Computed values

Within PET-MAD-S 1.6 (machine-learned potential), ordered Si₀.₅Sn₀.₅ (Pmma, #51) (-2.4% biaxial strain in the (100) plane) is found to have a total energy per atom referenced to zero strain of 11.24 meV/atom and an average of the two in-plane principal stresses (tension taken as positive) of -2.821 GPa.
Within PET-OMat-S (machine-learned potential), Ge₃Ta₅ (I4/mcm, #140) (+1.5% biaxial strain in the (001) plane, other dimensions held) is found to have a total energy per atom referenced to zero strain of 10.58 meV/atom and an average of the two in-plane principal stresses (tension taken as positive) of 6.474 GPa.
FeCo2NiB2 (Cm) (+3.6% shear strain between [010] and [100]) was studied in PET-OMat-S (machine-learned potential), where its total energy per atom referenced to zero strain equals 3.846 meV/atom and its shear component of the stress tensor equals 3.907 GPa.
Within DFT-PBE, O₆Si₂Ti (C222, #21) (-2% biaxial strain in the (001) plane) is found to have a total energy per atom referenced to zero strain of 4.581 meV/atom and an average of the two in-plane principal stresses (tension taken as positive) of -2.179 GPa.
Within MEAM (force field), C₃Si₇ (R3m, #160) (-1.5% biaxial strain in the (0001) plane) is found to have a total energy per atom referenced to zero strain of 5.642 meV/atom and an average of the two in-plane principal stresses (tension taken as positive) of -4.325 GPa.
Within DFT-PBEsol, Pb2SeSO6 (Pm) (-1% biaxial strain in the (010) plane) is found to have a total energy per atom referenced to zero strain of 1.151 meV/atom and an average of the two in-plane principal stresses (tension taken as positive) of -1.142 GPa.
C40 chromium disilicide (-1.5% biaxial strain in the (0001) plane) was studied in DFT-PBEsol, where its total energy per atom referenced to zero strain equals 7.832 meV/atom and its average of the two in-plane principal stresses (tension taken as positive) equals -7.409 GPa.
C₅Ta₃Ti₂ (C2/m, #12) (+0.75% uniaxial strain along [010]) was studied in MACE-MPA-0 (machine-learned potential), where its total energy per atom referenced to zero strain equals 1.180 meV/atom and its longitudinal stress in uniaxial tension (+) or compression (−) equals 4.637 GPa.
Within DFT-PBEsol, ordered In₀.₇₅Al₀.₂₅As (R3m, #160) (-2.4% biaxial strain in the (0001) plane) is found to have a total energy per atom referenced to zero strain of 12.50 meV/atom and an average of the two in-plane principal stresses (tension taken as positive) of -3.182 GPa.
Pd5Al3 (Pbam) (+1.5% biaxial strain in the (010) plane) was studied in PET-OMat-S (machine-learned potential), where its total energy per atom referenced to zero strain equals 4.361 meV/atom and its average of the two in-plane principal stresses (tension taken as positive) equals 3.072 GPa.
ordered YTa₀.₅Nb₀.₅O₄ (C2, #5) (-2.4% biaxial strain in the (010) plane) was studied in DFT-PBEsol (remark: doubtful), where its total energy per atom referenced to zero strain equals 16.87 meV/atom.
Within SCC-DFTB (tight binding), 2H-silicon (+3.6% biaxial strain in the (0001) plane, other dimensions held) is found to have a total energy per atom referenced to zero strain of 37.78 meV/atom and an average of the two in-plane principal stresses (tension taken as positive) of 7.693 GPa.